Calculated properties

With LC-ωPBE-D3(BJ)/SMD//B3LYP-D4, we obtain for the aqueous etch step in which H2O cleaves the Si-Si bond of Si(OH)3-Si(SiH3)(GeH3)2 (cluster model of SiGe) (3 further explicit waters, in pure water, associative path) (remark: this method missed its lab check; in ωB97M-V/SMD it lies below a neighboring minimum, so is no barrier from that side) a Gibbs free energy of TS3 (H transfer) relative to the separated reactants at 25 °C of 55.5 kJ mol⁻¹.

With DFT-PBEsol, we obtain for a 5-atom Nb cluster on bare RuAl(110) (unreacted with the surface) (remark: the same calculation in r2SCAN+rVV10 missed its lab check) a heaped or upright minus flat-lying energy difference of 1.14 eV.